Within r2SCAN+U ΔSCF, scaled to measurement, SrLaGa3O7 (space group Cmm2) is found to have an estimated energy of the first Ce³⁺ 4f–5d absorption band of 3.52 eV. Within r2SCAN+U ΔSCF, scaled to measurement, Ca4MgAl2Si3O14 (space group P1) is found to have an estimated energy of the first Ce³⁺ 4f–5d absorption band of 3.46 eV.